Calculated properties

Formula & Symmetry & Method & Remark & Energy of formation [eV per atom] & experimental value \\
\hline
Sr₃Bi₂O₈ & No. 166 & r²SCAN+D3(BJ)-ATM & - & -1.93 & - \\
AgSn2Bi3 & Cc & PET-OMat-S (machine-learned potential) & - & 0.15 & - \\
Rb2NaLiS2 & P-4m2 & SevenNet-l3i5 (machine-learned potential) & - & -1.11 & - \\
Ti₃O & No. 167 & MS0 & - & -1.47 & - \\
Au₂InSnSb₂ & No. 160 & PBEsol & - & -0.08 & - \\
LuCuSn & No. 194 & PBEsol+D3(BJ) & doubtful: it includes the strain energy of another functional's geometry & -0.54 & - \\
MgZnAl & F-43m & r²SCAN+rVV10 & - & 0.00 & - \\
ZrCu₂Ga & No. 123 & RPA@r²SCAN & - & -0.18 & - \\
In4Al3GaO12 & P-1 & HSE06 & - & -2.18 & - \\
BeCd2ZnTe4 & R3m & PBEsol & - & -0.32 & - \\
CsK2LaI6 & R3 & PBEsol & - & -1.68 & - \\
Mo₂SeTe₃ & No. 6 & rVV10 & - & -0.26 & - \\
BaSnSSe & No. 25 & PBEsol & - & -1.25 & - \\
cadmium gallium telluride (CdGa₂Te₄) & No. 166 & r²SCAN+D3(BJ) & - & -0.36 & - \\
cuprous cyanide (CuCN) & No. 183 & r²SCAN+D3(BJ) & doubtful: it relaxed to a cell whose proportions differ from the given one's by over 8% & 0.35 & CuCN (phase not stated): formation enthalpy 95 kJ/mol, or 0.328 eV/atom (298 K) \\
BAl2InN3P & Amm2 & PBEsol+D3(BJ) & doubtful: it includes the strain energy of another functional's geometry & -0.73 & - \\
InTlS2 & I4/mcm & PBEsol & - & -0.15 & - \\
MnSn2 & P4/mmm & LDA & not the ground state & 0.28 & MnSn2 (tetragonal, I4/mcm): formation enthalpy -27.4 kJ/mol (298 K) \\
ZnGePAs & Cc & r2SCAN & - & -0.26 & - \\
Bi₃AlS₆ & No. 160 & rVV10 & - & -0.59 & - \\
HfTi₂AlC₄ & No. 47 & r2SCAN & - & -0.60 & - \\
KAgSO₄ & No. 82 & MACE-MPA-0 (machine-learned potential) & - & -1.49 & - \\
Nb₂H & No. 12 & N12 & - & -0.12 & - \\
Rb2SrSnS4 & I-42m & PBEsol+D3 & - & -1.43 & - \\